Simulation summary

HSE run on yttrium scandium nitride YSc2N3 (space group P21/m, #11), (100) face, 16.9 Å film finished: mean distance to the nearest neighbour = 2.183 Å, distance between the film's outermost nuclei = 15.76 Å, shortest distance between two atoms = 1.981 Å